α-cristobalite SiO2(101) slab bearing 4.9 single silanols (≡Si-OH) per square nanometer of surface, band of the O-H stretch of OH bonded to Si (one mode per cell) at the reacting site before the step O-MoOCl3* + H → O-MoOCl2* + HCl (earlier: MoOCl4 binds at O-H and loses Cl as HCl), cell covering 1.6 square nanometres by rev-vdW-DF2 → average length of the stretching bonds 0.973 angstrom
clean rutile GeO2 (110) surface, ordered monolayer of the thiol C6H6S (R-SH → RS* + H*, R = phenyl, H* on a surface anion) by optB88-vdW on rev-vdW-DF2 geometries (remark: not checked against measurements; sensitive to the slab's thickness; a small difference, which magnifies errors; at one density or more, not every molecule is bonded to the surface; at one density or more, protons moved, so the layer isn't quite the equation's product) → ΔE per added molecule (3.74 → 4.20 molecules/nm², ΔE < 0 favorable) -1.6 eV
monoclinic hafnium dioxide [P2_1/c], complex formed by F substituting for O and Mg substituting for Hf (FO–MgHf), charge 0, spin 1/2, on the O site with 3 Hf at a mean 2.08 Å, about C1 symmetry, nucleus: O with 3 Hf at 2.04 to 2.18 Å, 2.64 Å from the atom with the most spin by DFT-HSE06 (remark: this charge is never the stable one) → ¹⁷O HFC principal value Aii (lowest in magnitude) -2.91 MHz, ¹⁷O principal hyperfine coupling constant (middle by magnitude) -3.34 MHz, largest-magnitude principal value of the ¹⁷O hyperfine tensor -35.5 MHz, A_iso^core(¹⁷O) 8.99 MHz
fluorine-passivated Si(100)-2×1 surface with a single F on every dimer atom, F atom (bonded to Si of the surface; one of 3 alike) of reacted NF3 (split into N (on Si) and 3 × F (on Si)), surface coverage 0.85 nm⁻² by r2SCAN ΔSCF on r2SCAN+rVV10 geometries (remark: not checked against measurements; other products may be lower) → EB(F 1s) − EB(F 1s, F bonded to N in NF3 gas) -1.71 eV, ΔBE_initial(F 1s) vs. F bonded to N in NF3(g) -0.74 eV, electronic relaxation part of the fluorine 1s XPS shift, referenced to F attached to N in NF3 vapour -0.97 eV
rutile SnO2 [P42/mnm], Ga on Sn's site next to In on Sn's site, charge -1, spin 1/2, about Cs symmetry, nucleus: Sn with 6 O at 2.02 to 2.10 Å, 3.77 Å from the atom with the most spin by r2SCAN on HSE06 geometries → atomic spin population (Voronoi partitioning) -0.001 electrons
tungsten [Im-3m], Mg randomly substituted for W, concentration of 6.0 per 100 host sites, no thermal vibrations, isotropic average by r2SCAN + Kubo-Greenwood on PBEsol geometries (remark: spin-orbit coupling, which is left out, would probably raise it) → residual resistivity ρ0 46.5 μΩ·cm, residual resistivity per unit defect concentration 7.8 μΩ cm per % of sites
bare Mo(110), ordered monolayer of the thiol C11H25NS (R-SH → RS* + ½ H2, R = 11-aminoundecyl), 3.58 molecules per nm², 1 per cell by rev-vdW-DF2 (remark: not checked against measurements) → ΔE_rxn per molecule (vs uncoated surface + gas, negative if favourable) -3.50 eV, area-normalized reaction energy with respect to the uncoated substrate and the vapor (negative values favorable) -12.5 eV/nm², φ (uncoated substrate) 4.82 eV
clean C54 TiSi2(001) surface, N atom (bonded to 2 C and Ti; one of 2 alike) of intact adsorbed Ti(NMe2)4, surface coverage 0.64 nm⁻² by r2SCAN on r2SCAN+rVV10 geometries (remark: the thin slab distorts; the surface is metastable, as it has a lower form; partly dissociated, with a bond stretched by over 18%) → N Bader charge (ground state) -1.21 e, final-state Bader charge of N, including the core-hole charge -1.17 e, increase in the adsorbate's Bader electron population with the core hole (an overestimate of the charge transfer) 0.68
β-silicon nitride, complex formed by Si on the N site and Ti substituting for Si (SiN–TiSi), charge +2, spin 3/2, on the N site with 3 Si at a mean 1.74 Å, about Cs symmetry, nucleus: N with 3 Si at 1.74 to 1.76 Å and 1 Ti at 2.75 Å, 2.75 Å from the atom with the most spin, mean of 2 alike by r2SCAN on HSE06 geometries (remark: the ground state is unsure) → e²Qq/h (¹⁴N) -1.73 MHz, atomic spin population (Voronoi partitioning) 0.043 electrons
gas-phase reaction NiHCl → Ni + HCl by CCSD(T)//PBE0-D3(BJ) (remark: not checked against measurements; the saddle lies below the separated products; a large T1 diagnostic; the program warned about an electronic state) → enthalpy of activation at 298 K (one step) 166.0 kJ mol⁻¹
hydroxylated monoclinic ZrO2(001), with 7.5 bridging OH per nm², band of the skeletal bend at Zr bonded to six O (mixed with the skeletal bend at Zr bonded to seven O; symmetric Hf-O stretch of O bonded to Hf and two Zr; one mode per cell) at the reacting site after the step O-H* + HfCl4 → O-HfCl3* + HCl, 1.1 nm² cell by r2SCAN+rVV10 (remark: the product may have lower forms) → weight of the assigned motion in the band 22 %
zirconium orthosilicate [I4_1/amd], vacancy on the Si sublattice (VSi), charge 0, spin 1, about C1 symmetry, nucleus: Si with 4 O at 1.62 to 1.64 Å, 3.07 Å from the atom with the most spin by PBEsol on HSE06 geometries (remark: a lower, rearranged state exists; the state is in doubt) → atomic spin population (Voronoi partitioning) 0.000 electrons